DFT results

crystal	symmetry	functional	B0 [GPa]
CaIn2Se4	Cccm	r2SCAN+rVV10	37
MgInGaTe4	I-4	DFT (r2SCAN)	27
Nb4As3	Cmcm	DFT (PBEsol)	181
Hf2AgN	Cmcm	DFT (r2SCAN)	160
Ti8O13	R-3	DFT (r2SCAN)	179
BaPd3Sb	Imma	r2SCAN+rVV10	76
YCl (yttrium monochloride)	R-3m	DFT (r2SCAN)	20
Pd3S2	R32	DFT (r2SCAN)	113
Lu2IrIn	Fm-3m	r2SCAN+rVV10	114
In3PS3	Pmn2_1	r2SCAN+rVV10	33
Cu2MoO4(SeO3)	P2_1/c	r2SCAN+U+rVV10	64
Cu16Mg7MnSn8Te32	I-42m	r2SCAN+rVV10	50